Simulation summary

With r2SCAN, we obtain for a near-interface V_Si-H defect at SiO2 on the polar faces of 4H-SiC (interface 1 (SiO2 on the silicon face, (0001), of 4H-SiC), 0.7 Å into the 4H-SiC) (remark: one site in one model; shallow levels aren't counted; the passivant doesn't stay bonded at the defect; the defect moves or rebonds away from this site; includes a wider rearrangement of the stack; its depth differs with its charge; a broken-symmetry spin state) a stable charge state at the VBM of 4H-SiC of 3 e and an equilibrium defect charge with EF aligned to the bottom of the conduction band of 4H-SiC of -3 e.
Calculations on C_i near the Al2O3/4H-SiC(0001) interface (4.4 Å deep in a-Al2O3 on C-face 4H-SiC (000-1), interface 2, bonded to 1 Al and 2 O in charge state +2, to 3 Al and 1 O in charge state -2) with HISS (remark: one site in one model; shallow levels aren't counted; includes a wider rearrangement of the stack; the defect moves or rebonds away from this site) yield a stable charge state at the VBM of 4H-SiC of 2 e and an equilibrium defect charge with EF aligned to the bottom of the conduction band of 4H-SiC of -2 e.